{"compound": "monoclinic Cl6CuFe2", "space_group": "Cc, #9", "method": "derived from the RPA on the spins' coupling (on r2SCAN+U's orbitals)", "RPA energy of the ferromagnetic state relative to the most stable antiparallel order [meV per magnetic atom]": 9}